## CuInSiS₄ (space group I-4), S vacancy (V_{S})
r2SCAN with HSE06 band edges results
number of unpaired electrons per defect of charge +2: 0.00
number of unpaired electrons per defect of charge 0: 0.00
number of unpaired electrons per defect of charge -1: 1